Simulation summary

DFT-r2SCAN gives the (10-11) surface of Mg2NiZn3 (space group R-3m) (remark: on the NiZn2 side of (10−11), next to Ni) a ΔE‡_diss(H2*, r²SCAN) of 0.07 eV, an E_TS for H2 dissociation in r2SCAN of -0.30 eV and an E_ads(dissociated H2, adjacent fragments, r2SCAN) of -0.55 eV.
DFT-r2SCAN predicts that a Rh7PdZn6Te(001) slab (space group No. 99) (remark: on the Pd side of (001), next to Pd) has a ΔE‡_diss(H2*, r²SCAN) of 0.28 eV, an E_TS for H2 dissociation in r2SCAN of -0.25 eV and an E_ads(dissociated H2, adjacent fragments, r2SCAN) of -0.63 eV.
DFT-r2SCAN gives the (10-11) surface of Cu3Pd12SnS7 (space group R3m) (remark: on the Pd2SnS side of (10−11), next to Pd) a ΔE‡_diss(H2*, r²SCAN) of 0.27 eV, an E_TS for H2 dissociation in r2SCAN of -0.07 eV and an E_ads(dissociated H2, adjacent fragments, r2SCAN) of -0.32 eV.
DFT-r2SCAN gives a RuSbAs(102) slab (space group No. 19) (remark: on (102), nearest to Ru) a ΔE‡_diss(H2*, r²SCAN) of 0.09 eV and an E_ads(dissociated H2, adjacent fragments, r2SCAN) of -0.57 eV.
DFT-r2SCAN gives the (116) surface of CaPdAs (space group I41md) (remark: on the Pd side of (116), next to Pd) a ΔE‡_diss(H2*, r²SCAN) of 0.04 eV and an E_TS for H2 dissociation in r2SCAN of -0.21 eV.
DFT-r2SCAN predicts that a Sr4Ru4O11(010) slab (space group No. 6) (remark: on the SrO side of (010), next to O and Sr) has a ΔE‡_diss(H2*, r²SCAN) of 0.17 eV, a ΔE‡_diss from H2(g) (r²SCAN) of 0.07 eV, an E_ads(dissociated H2, adjacent fragments, r2SCAN) of 0.02 eV and an E_TS for H2 dissociation in r2SCAN of 0.07 eV.
DFT-r2SCAN predicts that the (100) surface of Ni7CuGe2Si2 (space group Pm) (remark: on the Cu side of (100), next to Ni) has a ΔE‡_diss(H2*, r²SCAN) of 0.15 eV and an E_TS for H2 dissociation in r2SCAN of -0.26 eV.
DFT-r2SCAN predicts that a Ni2Cu2Zn3Sn(100) slab (space group No. 115) (remark: on the NiCuZn2 side of (100), next to Ni) has a ΔE‡_diss(H2*, r²SCAN) of 0.09 eV and an E_TS for H2 dissociation in r2SCAN of -0.24 eV.
DFT-r2SCAN predicts that a Pd2Ta5Mo2N6(0001) slab (space group No. 194) (remark: on (0001), next to Pd) has a ΔE‡_diss(H2*, r²SCAN) of 0.16 eV, an E_ads(dissociated H2, adjacent fragments, r2SCAN) of -0.76 eV and an E_TS for H2 dissociation in r2SCAN of -0.11 eV.
DFT-r2SCAN gives a Ru5Os3PdPt(001) slab (space group No. 6) (remark: on the Pd side of (001), next to Pd) a ΔE‡_diss(H2*, r²SCAN) of 0.10 eV, an E_ads(dissociated H2, adjacent fragments, r2SCAN) of -0.68 eV and an E_TS for H2 dissociation in r2SCAN of -0.01 eV.
DFT-r2SCAN gives a Rh2SnTe(100) slab (space group No. 4) (remark: on (100), next to Rh) a ΔE‡_diss(H2*, r²SCAN) of 0.14 eV, an E_ads(dissociated H2, adjacent fragments, r2SCAN) of -0.14 eV and an E_TS for H2 dissociation in r2SCAN of -0.13 eV.
DFT-r2SCAN gives a Sc4AsSe4(001) slab (space group No. 87) (remark: on (001), nearest to As and Sc) a ΔE‡_diss(H2*, r²SCAN) of 1.12 eV, a ΔE‡_diss from H2(g) (r²SCAN) of 0.95 eV, an E_ads(dissociated H2, adjacent fragments, r2SCAN) of 0.84 eV and an E_TS for H2 dissociation in r2SCAN of 0.95 eV.